Computed values

When the I4_1/amd SrCu2O2(100)/P6_3mc ZnO(10-10) interface is calculated with r2SCAN+rVV10, the interfacial work of separation is 1.43 J m-2, the shortest nearest-neighbour distance across the interface is 1.90 Å and the interface dipole potential is -0.851 eV.

We ran r2SCAN+rVV10 with HSE06 band edges on the Fm-3m Na2Se(111)/R-3 SbI3(0001) heterojunction and found that its VBO (film − the substrate) is 1.18 eV and its CBO (film − the substrate) is 1.94 eV.

When Cd0.0625Mg0.9375Se0.9375Te0.0625/MgSe0.9375Te0.0625 on Hg0.6875Zn0.3125Se(001) is calculated with HSE06 + SOC, the CBO (second layer − the first layer) is 0.122 eV, the VBO (first layer − the second layer) is -0.00279 eV, the calculated energy gap of the first layer is 3.07 eV and the calculated energy gap of the second layer is 3.19 eV.

When SrTiO3/CaHfO3 on SrTiO3(001) is calculated with a dielectric-dependent hybrid + SOC (remark: this method failed a lab check: barrier for electrons), the CBO (second layer − the first layer) is 2.59 eV.

We ran r2SCAN+rVV10 on Cmcm ZrSi(001) on P63/mmc Ru(0001) and found that its interfacial work of separation is 4.05 J m-2, its shortest nearest-neighbour distance across the interface is 2.35 Å and its Φ(film) − Φ(substrate) is -1.49 eV.

We ran r2SCAN+rVV10 on the C2/m Ni3Sn4(001)/Fm-3m CrN(100) interface and found that its shortest nearest-neighbour distance across the interface is 1.95 Å and its interface dipole potential is 0.789 eV.

When the Pm-3m NdHg(111)/P4_2/mnm ZnSb2O6(101) interface is calculated with r2SCAN+rVV10, the shortest nearest-neighbour distance across the interface is 2.21 Å and the interface dipole potential is -2.89 eV.

When I4_1/amd Sn(100) deposited on P-3m1 Ba5Ta4O15(0001) is calculated with r2SCAN+rVV10 with HSE06 band edges (remark: this method failed a lab check: a barrier's change between two metals on one substrate), the Ec − EF at the interface is 1.31 eV and the EF − Ev at the interface is 3.04 eV.

We ran r2SCAN on a La3Sb/a-ZrO2 stack (remark: a learned potential made the glass) and found that its metal work function after separation from the dielectric is 2.68 eV.

When the Pnma PtSi(011)/I4/mmm K2HgO2(110) interface is calculated with r2SCAN+rVV10 (remark: this method failed a lab check: work of separation), the interfacial work of separation is 2.16 J m-2.

When PdSi on Ge(001) is calculated with r2SCAN with HSE06 band edges, the Ec − EF at the interface is 0.654 eV and the EF − Ev at the interface is -0.000879 eV.

When the F-43m InAs(111)A/R-3m KErTe2(0001) interface, fit 2 is calculated with r2SCAN+rVV10, the interfacial work of separation is 0.535 J m-2, the shortest nearest-neighbour distance across the interface is 3.09 Å and the interface dipole potential is 2.76 eV.